First-principles data

reconstructed fluorinated rutile TiO$_2$(110) surface exposing terminal and bridging F, following replacement of 2.6 O per nm² with 2 F each, 1.15 nm² cell by r²SCAN+rVV10 (remark: a rebuilt layer, which a real surface needn't reach; from a provisional projection; sensitive to the slab's thickness) -> mean ICOHP of the intact back bonds to F, O before the modification (lifted surface Ti bonded to 1 F of the added atoms) -4.45 eV, mean ICOHP of the intact back bonds to F, O after the modification (lifted surface Ti bonded to 1 F of the added atoms) -4.41 eV